Calculated properties

Compound & Case & Theory & Remark & log10 k$_{ads}$→TS (k in s⁻¹) at 400 °C & log10 k$_{ads}$→TS (k in s⁻¹) at 600 °C & log10 k$_{ads}$→TS (k in s⁻¹) at 800 °C & log10 k$_{ads}$→TS (k in s⁻¹) at 1000 °C \\
\hline
H-covered Si(001)-2×1 & reaction GeH2(g) + H* → GeH3* (insertion in a surface bond) at a surface Ge atom next to Ge, surface supercell of 2.36 nm² & transition-state theory on HSE06-D3(BJ)//r2SCAN+rVV10 & not checked against measurements & 11.6 & 12.0 & 12.2 & 12.3 \\